Calculated properties

We ran r2SCAN+D4 on ScTi2S4Cl3 (P-3) and found that its formation energy from the elements is -1.88 eV atom⁻¹.
When the strontium mercury tin oxide SrHgSn2O6 (Pmc21) is calculated with r2SCAN meta-GGA, the formation energy from the elements is -1.83 eV atom⁻¹.
We ran r2SCAN meta-GGA on YNiAlSi (Cmcm) and found that its formation energy from the elements is -0.78 eV atom⁻¹.
When Sc3TaN4 (Pm-3m) is calculated with r2SCAN meta-GGA, the formation energy from the elements is -1.98 eV atom⁻¹.